Computed values

Formula	Case	Functional	Remark	Transition level above valence band of amorphous InGaZnO4 (+3/+2) [eV]	Transition level above valence band of amorphous InGaZnO4 (+3/+1) [eV]
defect complex of an oxygen vacancy and an added hydrogen atom near the a-SiO₂/a-InGaZnO₄ heterointerface	1.3 Å into the amorphous InGaZnO4 from interface 1	HSE	one site in one model; one charge is only metastable; the glass itself may hold the carrier; the passivant doesn't stay bonded at the defect; includes a wider rearrangement of the stack; this method missed its lab check	3.39	2.74